Calculated properties

When ordered SnSe1.5S0.5 (No. 5) is calculated with r2SCAN meta-GGA, the avg. distance from Se to its 2 NNs is 2.544 angstrom and the avg. distance from S to its 2 NNs is 2.423 angstrom.
When LaPd2Al (No. 194) is calculated with DFT (PBEsol), the D(E) averaged from about 0.2 eV below to about 0.2 eV above E_F is 0.531 states/eV per atom, the polycrystalline shear modulus in the Voigt-Reuss-Hill approximation is 35.39 GPa, the polycrystalline Young's modulus (Hill) is 94.35 GPa, the single-crystal elastic constant C11 is 164.7 GPa, the single-crystal elastic constant C12 is 82.39 GPa and the single-crystal elastic constant C13 is 64.32 GPa.
We ran PET-OMat-S (machine-learned potential) on Pt2Cu2Al (No. 139) and found that its polycrystalline shear modulus in the Voigt-Reuss-Hill approximation is 61.16 GPa, its polycrystalline Young's modulus (Hill) is 164.1 GPa, its single-crystal elastic constant C11 is 283.0 GPa, its single-crystal elastic constant C12 is 100.6 GPa, its single-crystal elastic constant C13 is 155.9 GPa and its single-crystal elastic constant C33 is 180.1 GPa.
We ran AM05 on KNa2ZnH5 (No. 71) and found that its volume per atom is 13 A^3/atom.